otherwise H-covered Ge(110), band of the Ge-H stretch of GeH bonded to three Ge (2 modes per cell) at the reacting site after the step B2H6(g) → BH3* + BH3(g) (at two bonded surface atoms (bare Ge and bare Ge)), 1.4 nm² cell
functional: GGA-PBEsol
remark: the product may have lower forms
intensity-weighted band center in the harmonic approximation: 1988 cm-1

amorphous mixed oxide of indium, gallium and zinc in the atomic proportions 1:4:1, O atom (neighbours Ga at 1.85 Å (which has 4 O), Ga at 1.90 Å (3 O), In at 2.14 Å (6 O); 2.48 Å from the defect) at an O vacancy with one H 2.3 Å away (charge 0; as H on metal; the missing O was bonded to 1 In and 2 Ga; the metals nearest to the vacant site are Ga at 1.7 Å, Ga at 2.0 Å, In at 2.2 Å, Zn at 3.1 Å and Ga at 3.2 Å)
functional: r²SCAN
remark: a learned potential made the glass; this form is never the stable one in HSE06
Ns↑ − Ns↓ in the atom's PAW sphere: 0.003 electrons
np↑ − np↓ within the atomic PAW sphere: 0.038 electrons